Calculations on Ca1 Mg1 S2 (#166) with DFT (r2SCAN) yield a density of 2.63 g/cm³, an energy above competing phases of 28 meV/atom and a cohesive energy of 4.47 eV/atom.

With hybrid DFT (HSE06), we obtain for MgBr2 (P-3m1) a theoretical least direct gap of 5.58 eV. When it is measured, the band gap is 8.2 eV.

Calculations on Cs2SrCdBiAs (P4/nmm) with r2SCAN+rVV10 yield a magnetic moment of 0.00 μB per atom.

Calculations on Lu1 O1 Se1 (#12) (element: Se) with r2SCAN, harmonic yield a root-mean-square displacement of Se along one axis at 298 K by r2SCAN of 0.081 Å.

Calculations on LiCuO2 (I41/amd) with r2SCAN+U yield a formation energy of -1.23 eV per atom.

With DFT (r2SCAN), we obtain for Bi2 Ca1 Mg2 (#164) a density of 5.59 g/cm³, an energy above competing phases of -92 meV/atom and a cohesive energy of 2.72 eV/atom. Experiment gives it a density of 5.8 g/cm³ (Al2CaSi2 type, direct density measurement).

Calculations on Cu4 K2 Si3 Te9 (#204) with r2SCAN+rVV10 yield a shear modulus of 8 GPa and a Young's modulus of 20 GPa.

With r2SCAN+rVV10, we obtain for Rb12Ag3O5 (P-3m1) a magnetic moment of 0.00 μB per atom.

With r2SCAN+rVV10, we obtain for RbSbTeSe (P1) a density of 4.64 g/cm³, an energy above competing phases of 17 meV/atom and a cohesive energy of 2.90 eV/atom.

With DD-RSH-CAM, we obtain for CaTiO3 (R3c) a theoretical excess of the least direct gap over the band gap by DD-RSH-CAM of 0.12 eV.

Calculations on α-NdB3O6 with hybrid DFT (HSE06) (remark: 4f levels left out) yield a theoretical band gap of 7.39 eV.

With DFT (r2SCAN), we obtain for Al1 N1 Ni2 Zr3 (#227) a density of 6.88 g/cm³, an energy above competing phases of 5 meV/atom, a cohesive energy of 5.94 eV/atom and a states at Fermi level of 0.67 per eV per atom.

Calculations on Re2Mn3Be (Cmcm) (gap: HSE06) with r2SCAN, with independent particles yield a thickness for an optical density of 3 at 193 nm of 43 nm, a film's refractive index n at 193 nm of 1.13 and a film's extinction coefficient k at 193 nm of 2.55.

Calculations on CoHf2NbS6 (R-3) (wavelength: 633, thickness: 10) with DFT (r2SCAN) (remark: only rough, in a semimetal) yield a ratio of the second-greatest to the greatest of the three principal plasma energies of 0.62.

Calculations on F2 Mg1 O2 Ti1 (#7) with r2SCANh yield a static dielectric constant of 17.4.

With DFT (r2SCAN), we obtain for Sr2Al2TiGeO6(BO3)2 (P-3) a magnetic moment of 0.00 μB per atom.

With DFT (r2SCAN), we obtain for the (101) surface of K2TiMoN4 (Pca21) (remark: may be polar) a surface energy of 1.14 J/m².

With DFT (r2SCAN), we obtain for Sc2ZnGa3Al9Si (Pmmm) a phonon-limited resistivity at 300 K of 12.7 μΩ cm.

Calculations on the (01-14) surface of S1 Se1 Sn1 (#164) with r2SCAN+rVV10 yield a surface energy of 0.38 J/m².

Calculations on F3 Tl1 (#167) with hybrid DFT (HSE06) yield a theoretical least direct gap of 3.53 eV.

Calculations on Au1 Cs8 In8 Tl3 (#167) with DFT (r2SCAN) yield a density of 5.14 g/cm³, an energy above competing phases of 15 meV/atom and a cohesive energy of 2.00 eV/atom.

With phonons alone in r2SCAN, at 300 K, we obtain for C6 Mo1 Sc1 Ti2 W2 (#160) a mean free path of electrons at 300 K in r2SCAN of 4.1 nm.

Calculations on B4 Ca1 Mn1 (#55) with DFT (r2SCAN) yield a shear modulus of 181 GPa and a Young's modulus of 399 GPa.

Calculations on B2 O47 Si18 Zn8 (#1) with DFT (r2SCAN) yield a bulk modulus of 39 GPa.